First-principles data

monoclinic Cu2AgZn in Pm by DFT (PBEsol) -> ⟨d⟩ from the Cu site to its 13 NNs 2.734 Å
monoclinic CsGaSe2 in C2/c, under an applied pressure of 2 GPa by r2SCAN meta-GGA (remark: without LO-TO splitting) -> maximum zone-center phonon frequency (no LO-TO splitting) 296 cm-1
GaB2P2Sb in P3m1 by DFT (PBEsol) -> bulk modulus B 109 GPa
LiScI4 in P2/m by optB88-vdW -> V/N 34.8 Å^3/atom
tetragonal KAcPH in P4/nmm by DFT (PBEsol) -> frequency of the lowest Γ-point optical mode (negative values denote imaginary frequencies) 75.21 cm-1
tetragonal Cs2MgH4 in I4/mmm, under uniaxial strain of +0.8% in the [100] direction by SevenNet-l3i5+D3(BJ) (machine-learned potential) -> ΔE vs. the undeformed cell 0.151 meV/atom, uniaxial stress σ (positive in tension) 0.318 GPa
Lu2ZnTiO6 in R-3 by r2SCAN meta-GGA -> frequency of the lowest Γ-point optical mode (negative values denote imaginary frequencies) 108.2 cm-1, mean electronic dielectric constant ε_∞ 4.785, mean long-wavelength refractive index 2.187, Δn (n_e − n_o) 0.022
orthorhombic Cu2MnSiSe2Te2 in Fmm2 by HISS -> net magnetization 0.62 μB/atom
rhombohedral ordered Mg0.25Cd0.75Se0.75S0.25 in R3m by DFT-LDA -> formation enthalpy -0.76 eV per atom
cubic Co3Pt in Pm-3m by DFT (PBEsol) -> V/N 11.7 Å^3/atom
hexagonal In2TeSeH2 in P-6m2 by PET-OMat-S (machine-learned potential) (remark: without LO-TO splitting) -> maximum zone-center phonon frequency (no LO-TO splitting) 708 cm-1
rhombohedral NiAg in R-3m by EAM (force field) -> V/N 14.5 Å^3/atom
tetragonal Hf3Si2 in P4/mbm, (001) biaxial strain, ε = -1% by PET-OMat-S (machine-learned potential) -> frequency of the lowest Γ-point optical mode (negative values denote imaginary frequencies) 98.35 cm-1
rhombohedral ordered LaIn0.5Ga0.5O3 in R-3 by r2SCAN+D3(BJ) -> highest zone-center phonon frequency of the computed cell 690.6 cm-1
hexagonal TiSn in P6_3/mmc by TM -> formation enthalpy -0.19 eV per atom
orthorhombic CaZnSi in Imma by r2SCAN meta-GGA -> formation enthalpy -0.32 eV per atom